{"compound": "orthorhombic Nd2Te3", "space_group": "Pnma", "system": "for T = 600 K", "method": "r2SCAN+rVV10", "frequency at 50% cumulative lattice thermal conductivity [1/cm]": 43, "frequency at 90% cumulative lattice thermal conductivity [1/cm]": 106}
{"compound": "monoclinic Sr5As2P6", "space_group": "C2/m", "method": "r2SCAN + SOC", "remark": "The undoped crystal's own electrons and holes change the coefficient by 10 μV/K or more up to 10¹⁸ per cm³ at 900 K, and the second set's often at heavier doping and lower temperature too. Those values hang on the gap, and on giving electrons and holes the same relaxation time. r2SCAN usually makes a gap too narrow. HSE06 gives these bands a gap of 1.70 eV", "S (undoped, τ ∝ 1/DOS, 900 K) [μV/K]": -431}